Calculated properties

At the HSE06 level, an iron atom occupying a gallium lattice site next to a phosphorus atom occupying a nitrogen lattice site in GaN (gallium mononitride) (charge -1, spin 2, about Cs symmetry, nucleus: Ga with 3 N at 1.95 Å and 1 P at 2.20 Å, 3.75 Å from the atom with the most spin) (remark: the isotropic part lacks core polarization) shows a gallium-69 contact hyperfine constant of -7.59 MHz and an axial hyperfine coupling constant b of ⁶⁹Ga (with A∥ = a + 2b) of 0.23 MHz.